According to PBEsol, the point defect Li_{Mg} (site 2 of 2) in rhombohedral Mg₂Zn₅S₇ [R3m, rhombohedral] (1 out of 6) has a substitution energy of 1.88 eV.

At the HSE06 level, the point defect Bi_{Se} in rhombohedral Mg₂SeTe [R3m, rhombohedral] (1 out of 16) shows a calculated E_LUMO − E_HOMO of 1.231 eV, a net spin magnetic moment per cell of 1 μ_B and a maximum atom-resolved spin moment of 0.331 μ_B.